First-principles data

* (101) surface of α-cristobalite SiO2 with a single-silanol density of 4.9 nm⁻², C atom (bonded to 3 H and Al; C-Al 1.96 Å) of intact adsorbed AlMe3, at a coverage of 0.61/nm²: r²SCAN ΔSCF on r²SCAN+rVV10 geometries (remark: not checked against measurements) shift in C 1s binding energy from that of C bonded to 3 H and Al in gaseous trimethylaluminum (TMA) -1.05 eV, initial-state term of the carbon 1s core-level shift (CLS), taking carbon bonded to 3 H and Al in an isolated Al(CH₃)₃ molecule as zero -0.50 eV, final-state (screening) part of the C 1s shift (relative to C bonded to 3 H and Al in gaseous AlMe3) -0.55 eV